First-principles data

crystal  system  functional  remark  result
Al$_2$O$_3$/4H-SiC(0001) interface with one nearby C atom replaced by Si  Al$_2$O$_3$/4H-SiC(000$\bar{1}$) (C face) interface 2, site in the 4H-SiC 3.2 Å from the interface, 4 Si neighbours  r2SCAN  one site in one model; the same calculation in HSE06 missed its lab check  transition level above valence band of 4H-SiC (+1/0) 0.15 eV; transition level above valence band of 4H-SiC (0/-2) 1.95 eV
germanium (100) surface in the 2×1 reconstruction with one chlorine atom at each end of every dimer  etch step (*Ge)2(*GeCl)GeCl + H2O(g) → (*Ge)2GeCl(OH) + *GeHCl (H2O breaking the Ge-Ge dimer bond), simulation box with 1.28 nm² in-plane area  HSE06-D3(BJ)//r2SCAN+rVV10  r2SCAN+rVV10 missed its lab check on barriers  activation barrier (from the adsorbed state) 1.55 eV; overall barrier (largest rise from any state to a later one) 1.55 eV
GaP (F-43m) with Te on 6.25% of the P sites (1.5×10²¹ cm⁻³)  periodic array of neutral dopants, at the undoped r2SCAN lattice, no spin-orbit coupling  TASK on r2SCAN geometries  the same calculation in HSE06 missed its lab check  theoretical change in the band gap (undoped host with as many electrons in jellium) -0.051 eV
Mo(110), with half a layer of O in threefold hollows (2×1)  gain peak (mostly the up-and-down vibration of H bonded to three Mo) in the infrared difference spectrum (after less before, reacting groups only, field normal to the surface, 20 cm-1 line width) of the step H2 → H* + H* (H2 dissociates at a bond to H), 1.1 nm² cell  r2SCAN+rVV10  not checked against measurements; the product may have lower forms  infrared intensity gained (per cell, as that of one line of the same height) 2.9 km/mol